Calculated properties

Ni2CaP2 [I4/mmm] by DFT-PBEsol -> bulk modulus 131 GPa
Ga3BAs2Sb2 [Pmm2] by DFT-PBEsol -> bulk modulus 68 GPa
Zn2BeCaO4 [I-42m] by SevenNet-l3i5 (machine-learned potential) -> bulk modulus 93 GPa
Ba5SrZn2 [I4/mmm] by PET-MAD-S 1.6 (machine-learned potential) -> bulk modulus 13 GPa
Al3Cu3SiSe8 [P-4] by PET-OMAD-S (machine-learned potential) -> bulk modulus 58 GPa
CaSrNBr [R-3m] by PET-OMAD-S+D3(BJ) (machine-learned potential) -> bulk modulus 59 GPa
LiRbGeF6 [P312] by DFT-PBEsol -> bulk modulus 28 GPa
Ga2AgGe [P4/mmm] by PET-OMAD-S (machine-learned potential) -> bulk modulus 69 GPa